Relaxed structures from a DFT study of the gas-phase ligand exchange W(CH3)6 + Zn(C2H5)2 → W(C2H5)(CH3)5 + Zn(C2H5)(CH3)

They can include metastable forms and fragments. Learned potentials proposed many of the starting structures.

The reactants' complex (10 C, 28 H, 1 W and 1 Zn atoms, singlet), relaxed in ωB97X-D3(BJ):
40
pbc="F F F"
W -0.637 -1.134 -0.543
C 0.486 -2.886 -0.071
H 0.976 -3.342 -0.944
H 1.274 -2.542 0.623
H -0.106 -3.657 0.444
C -2.728 -0.591 -0.289
H -3.379 -0.717 -1.162
H -2.766 0.466 0.024
H -3.13 -1.198 0.54
C -0.748 -0.627 1.524
H -1.259 0.309 1.785
H 0.292 -0.596 1.895
H -1.248 -1.455 2.055
C 1.182 -0.116 -1.016
H 1.108 0.939 -1.313
H 1.853 -0.211 -0.143
H 1.661 -0.669 -1.842
C -1.657 -2.674 -1.666
H -2.519 -2.354 -2.262
H -0.913 -3.134 -2.339
H -1.987 -3.449 -0.954
C -1.12 -0.086 -2.382
H -0.338 -0.288 -3.133
H -1.077 0.99 -2.134
H -2.098 -0.3 -2.828
Zn 1.094 1.979 1.247
C 2.725 1.38 2.155
H 2.912 2.085 2.986
H 3.56 1.546 1.448
C 2.786 -0.058 2.687
H 2.013 -0.249 3.449
H 2.637 -0.805 1.887
H 3.76 -0.29 3.153
C -0.44 2.818 0.361
H -0.983 3.429 1.106
H -1.159 2.039 0.055
C -0.081 3.687 -0.855
H 0.597 4.514 -0.584
H -0.971 4.142 -1.324
H 0.428 3.105 -1.642

An intermediate (10 C, 28 H, 1 W and 1 Zn atoms, singlet), relaxed in ωB97X-D3(BJ):
40
pbc="F F F"
W 0.921 0.88 -0.162
C 2.223 -0.706 -0.791
H 2.598 -0.4 -1.783
H 3.089 -0.738 -0.109
H 1.806 -1.713 -0.881
C -1.185 1.727 0.463
H -2.016 1.755 -0.262
H -0.783 2.747 0.483
H -1.606 1.578 1.475
C 1.173 1.742 1.799
H 1.205 2.836 1.669
H 2.162 1.43 2.174
H 0.419 1.502 2.557
C 2.763 1.985 -0.463
H 2.616 3.054 -0.246
H 3.547 1.611 0.215
H 3.137 1.896 -1.494
C -0.352 -0.423 -1.617
H 0.319 -0.286 -2.475
H -0.412 -1.518 -1.483
H -1.336 -0.06 -1.963
C 0.335 2.198 -1.752
H 1.003 1.983 -2.604
H 0.535 3.235 -1.433
H -0.704 2.128 -2.096
Zn -1.355 -0.439 0.368
C -3.068 -1.383 0.59
H -3.142 -1.768 1.624
H -3.896 -0.658 0.489
C -3.266 -2.534 -0.407
H -3.241 -2.178 -1.451
H -2.473 -3.297 -0.316
H -4.229 -3.058 -0.269
C 0.498 -0.904 1.422
H -0.048 -0.609 2.338
H 1.546 -0.706 1.685
C 0.336 -2.42 1.212
H -0.705 -2.749 1.361
H 0.634 -2.752 0.206
H 0.952 -2.987 1.93
